Computed values

the reaction of F⁻ with the Si(SiH3)3–Cl cluster model of halogen-etched Si that breaks the Si–Cl bond in water (A-type (associative) path, +1 explicit H2O, 1 M etchant) was studied in DLPNO-CCSD(T)/CBS//B3LYP-D4 plus ωB97M-V/SMD solvation (remark: this method missed its lab check; rough, as its top isn't a saddle; with so few waters the barrier may be far off), where its Gibbs energy barrier at 25 °C (largest rise from the reactants or any minimum reached first) equals 26.8 kJ/mol and its log10 of the Eyring rate per bond in s⁻¹ (25 °C, 1 mol/L of etchant) equals 8.1.
Within r²SCAN+rVV10, an Ir-for-Zn substitution in sphalerite zinc telluride (remark: this charge state isn't settled) is found to have a distance from the Ir atom to its nearest neighbour, Te (charge +1) of 2.57 Å, a displacement of the Ir atom from the lattice site (charge +1) of 0.24 Å, a distance from the Ir atom to its nearest neighbour, Te (charge 0) of 2.63 Å and a displacement of the Ir atom from the lattice site (charge 0) of 0.05 Å.
a superlattice of alternating (110) layers of perovskite SrTiO3 and CaTiO3 (2:2 cation-plane layering, stress-free cell, P-1 symmetry, pc axes with a ≤ b, single domain at 0 K under fixed strain) was studied in LDA (remark: the same calculation in r2SCAN+rVV10 missed its lab check; omits the quantum motion that keeps real SrTiO3 non-polar), where its permittivity between fields of ±1 MV/cm (normal to the layers) equals 178, its polarization induced by 1 MV/cm (normal to the layers) equals 15.65 μC/cm² and its energy density stored at 1 MV/cm (normal to the layers) equals 6.63 J/cm³.
Within HSE06 on r²SCAN geometries, 3C-SiC (F-43m) containing 3.0×10²¹ cm⁻³ of substitutional Ti_C (6.25% of the C sublattice) (non-SOC calculation, ordered array of charge-neutral dopants, undoped r2SCAN cell parameters, dopant point group 3m) (remark: not checked against measurements; the valence band edge is ill-defined) is found to have a mean energy of the lowest Ti d level in the conduction band (above the valence band edge) of 3.45 eV, a bottom of the lowest Ti d level in the conduction band (above the valence band edge) of 3.02 eV, a top of the lowest Ti d level in the conduction band (above the valence band edge) of 3.76 eV, a filling of the lowest Ti d level in the conduction band of 0.0 % and a share on Ti of the lowest Ti d level in the conduction band of 40 %.
I loss from SiI2OCH3* to give SiIOCH3* and I* on the Si-terminated (210) facet of HfSi (axis convention b < c < a) was studied in harmonic transition-state theory on optB88-vdW//rev-vdW-DF2 (remark: the same calculation in rev-vdW-DF2 missed its lab check on barriers), where its log10 of the forward rate constant in s⁻¹ (200 °C) equals 12.5, its log10 of the forward rate constant in s⁻¹ (300 °C) equals 12.7, its log10 of the forward rate constant in s⁻¹ (400 °C) equals 12.8 and its log10 of the backward rate constant in s⁻¹ (300 °C, per site at unit coverages) equals 10.1.
Within r2SCAN, a Zn atom (bonded to 5 O; 2.35 Å from the defect) at interstitial H (charge -1; as a hydroxyl; nearest metals Zn at 2.2 Å, Zn at 2.4 Å, Zn at 2.4 Å, Zn at 2.4 Å and Zn at 2.7 Å) in a-Ga-Zn-O (cation ratio Ga:Zn = 1:2) (remark: such values missed their lab check; a learned potential made the glass; metals trap two of the electrons, and in HSE06 such forms are almost never as stable as charge +1; includes a lasting rearrangement of the glass) is found to have a quadrupole coupling C_Q of ⁶⁷Zn of -16.9 MHz and a field-gradient asymmetry η of 0.53.
An Al atom (bonded to 2 C and Cl, and to Ge of the surface) of intact adsorbed AlMe2Cl on pristine p(2×2)-reconstructed Ge(100) with buckled dimers (areal coverage of 0.78 per square nanometer) was studied in r²SCAN ΔSCF on r²SCAN+rVV10 geometries (remark: not checked against measurements; at best metastable, as a reacted form is lower), where its core-level Al 2p3/2 binding-energy shift (relative to Al bonded to 2 C and Cl in gaseous AlMe2Cl) equals -2.77 eV, its initial-state part of the Al 2p3/2 shift (relative to Al bonded to 2 C and Cl in gaseous AlMe2Cl) equals -0.35 eV and its final-state (screening) part of the Al 2p3/2 shift (relative to Al bonded to 2 C and Cl in gaseous AlMe2Cl) equals -2.42 eV.
Within ωB97M-V/SMD//B3LYP-D4 with 12 explicit outer waters, the aqueous half-reaction [Ce(NO3)(H2O)8]³⁺ + e⁻ ⇌ [Ce(NO3)(H2O)7]²⁺ + H2O (ligand, in any protonation state: nitrate) (remark: the method's mean absolute error on like measurements is 0.19 V) is found to have a standard reduction potential vs SHE of 2.37 V.